[DFT (PBEsol)] CdSeTeZn (R3m), +1.5% [11̄00] uniaxial strain, lateral dimensions fixed (remark: without LO-TO splitting): ω_max(Γ) = 203 cm^-1
[LDA (VWN)] MgO₂Sn (P4mm), under 6 GPa: calculated minimum direct band gap = 1.493 eV
[PET-OMat-S (machine-learned potential)] PdCoNi6 (R-3m), at 10 GPa: cell volume per atom = 11.0 Å3/atom
[PBE+U] Gd₂In₁₀Ni (I4/mmm): calculated gap between occupied and unoccupied bands at the sampled k-points (may overestimate the band gap, reported as 0 below 0.1 eV) = 0.00 eV
[r²SCAN+SOC] NiSe (P42/mmc), +3% uniaxial strain along [001]: Fermi-surface average of v_F = 1.611 10⁵ m/s
[DFT (PBEsol)] InSc2AlS6 (R3): orientationally averaged effective hole mass (harmonic average) = 1.123 m_0
[RPBE] CHfNTi (P4/mmm): formation energy = -1.33 eV/atom
[PET-OMat-S (machine-learned potential)] ordered Al₀.₂₅Ga₀.₇₅P (P4̄3m), constrained to the AlIn₃P₄ lattice: softest optical mode frequency at q = 0 (negative if unstable) = 102.3 cm^-1
[DFT (PBE)] Bi₂Zn₃ (Pn3̄m), under 1.5 GPa: calculated energy band gap = 0.00 eV
[DFT-LDA] Mg3Al4 (C2/m): cell volume per atom = 18.1 Å3/atom
[DFT-LDA] Ge₂O₅Zn (P1̄) (remark: doubtful: it includes the strain energy of another functional's geometry): formation energy = -1.90 eV/atom
[SevenNet-l3i5 (machine-learned potential)] Li4MoFe3P4 (Amm2), -2% biaxial strain in the (100) plane: energy relative to the unstrained structure = 5.168 meV atom⁻¹, half-trace of the in-plane stress tensor (compression negative) = -3.033 GPa